calcium fluoride (110) covered by rhombohedral barium titanate (11-20) / r2SCAN+rVV10 / W_sep: 1.14 J/m2 / minimum distance across the interface d_min: 2.24 Å / interface dipole: 1.44 eV
monoclinic bismuth vanadate (010) covered by lithium phosphide (0001) / r2SCAN+rVV10 / W_sep: 0.908 J/m2 / minimum distance across the interface d_min: 1.88 Å / interface dipole: -1.99 eV
aluminum carbide (0001) covered by La4Ti3O12(0001) / r2SCAN+rVV10 / W_sep: 1.31 J/m2 / minimum distance across the interface d_min: 2.05 Å / interface dipole: -1.56 eV
scandium arsenide (100) covered by tin(100) / r2SCAN+rVV10 / W_sep: 0.822 J/m2 / minimum distance across the interface d_min: 2.86 Å / ΔΦ (Sn relative to ScAs): -0.229 eV